Calculated properties

compound & space group & theory & result \\
\hline
Mo2Co & I4/mcm & r2SCAN & formation energy 0.1 eV/atom \\
Au$_4$NiMg$_3$ & P4/mmm, #123 & r2SCAN & shortest Ni–Au distance 2.68 Å; shortest Mg–Au distance 2.77 Å \\